| Formula | Space group | Theory | Remark | Transition-state energy for splitting CO in RPBE [eV] |
|---|---|---|---|---|
| trigonal Sc<sub>2</sub>Hf<sub>3</sub>N<sub>4</sub>(10-13) surface | No. 164 | RPBE | on (10−13), next to Hf, at a higher saddle than the lowest, with the bond at 1.85 Å | -1.951 |
| cubic W<sub>3</sub>Fe<sub>3</sub>C(111) surface | No. 227 | RPBE | on the WFe side of (111), C nearest to Fe and W, O to Fe, at a higher saddle than the lowest, with the bond at 1.23 Å | -1.22 |